DFT results

- zircon-type AsO4Y(100) (space group I4_1/amd), O-terminated, with YAsO2 beneath, from the bulk band edges: HSE electron affinity (EA) 2.94 eV
- monoclinic LuO4W(11-1) (space group P2/c), O-terminated, with 2 O beneath, from the bulk band edges: r2SCAN+U electron affinity (EA) 3.58 eV
- orthorhombic Cd2O3Zn(010) (space group Imm2), Cd-terminated, with O beneath, from the bulk band edges: HSE electron affinity (EA) 5.14 eV
- Si2TeSe3 (space group Cm), (40-1) surface, ending in Se over Se, from the bulk band edges: r2SCAN+rVV10 electron affinity (EA) 4.32 eV
- olivine GeMn2O4(110), terminated by 2 O, with GeO beneath, from the bulk band edges: r2SCAN+U electron affinity (EA) 3.86 eV
- cubic perovskite AgF3Zn(210), AgF-terminated, with ZnF2 beneath, from the bulk band edges: HSE electron affinity (EA) 4.56 eV
- tetragonal ordered GaSb0.5P0.5(101) (space group I-42d), Sb-terminated, with Ga beneath, from the bulk band edges: HSE electron affinity (EA) 3.10 eV
- monoclinic Na2Ni(SO4)2·4H2O(010) (space group P2_1/c), O-terminated, with O, S (out of SO), OH, O (out of SO), H, OH and Na beneath, from the bulk band edges: HSE electron affinity (EA) 3.96 eV
- tetragonal Cl10K4ORu2(101) (space group I4/mmm), terminated by a half-occupied layer of K, with 2 Cl beneath, from the bulk band edges: HSE electron affinity (EA) 4.85 eV
- monoclinic AgCuIn2Se2Te2(20-1) (space group C2), CuInTe2-terminated, with Se beneath, from the bulk band edges: HSE electron affinity (EA) 4.71 eV
- monoclinic Ba2InIrO6(001) (space group C2/m), terminated by a half-occupied layer of In, with BaO beneath, from the bulk band edges: HSE electron affinity (EA) 3.44 eV
- triclinic Ba2O9P2Te(001) (space group P-1), O-terminated, with Ba beneath, from the bulk band edges: HSE electron affinity (EA) 1.95 eV
- rhombohedral BaC2MnO6(10-14) (space group R-3), O-terminated, with O and O beneath, from the bulk band edges: HSE electron affinity (EA) 0.79 eV
- triclinic C20H28N4NiO14(1-10) (space group P-1), H-terminated, with H2N (out of CH4ON), 2 C (out of C4H), C2H (out of C4H), CH2O (out of CH4ON), HO and N beneath, from the bulk band edges: r2SCAN+rVV10 electron affinity (EA) 2.03 eV
- tetragonal Ba4O12TiZr3(001) (space group P4/mmm), BaO-terminated, with TiO2 beneath, from the bulk band edges: r²SCAN electron affinity (EA) 1.18 eV
- monoclinic Fe2O9Sr3W(001) (space group C2/m), terminated by a half-occupied layer of Fe2O2, with O beneath, from the bulk band edges: HSE electron affinity (EA) 2.95 eV